Computed values

crystal, space group, system, functional, surface energy per unit area [J/m^2]
AlTe₂Zr₆, P-62m, (21-30) surface, GGA-PBEsol, 1.48